Pt3TeSe5 (R3, #146); rVV10; cell volume per atom 22.6 Å3/atom
Lu-Co-Al compound Lu2Co2Al (Immm, #71); r2SCAN; DOS near EF (about ±0.2 eV) 0.727 states/eV per atom
CdZn2HgSe3Te (Cm); PET-OMAD-S (machine-learned potential); bulk modulus B0 52 GPa
C40 CrSi2 (P6222, #180), [0001] axis strained by -3.6%, remaining dimensions unchanged; PBE0-1/3; calculated lowest direct bandgap 2.935 eV; vs measured: unstrained CrSi2 (P6222): smallest direct gap 0.67 eV (optical absorption)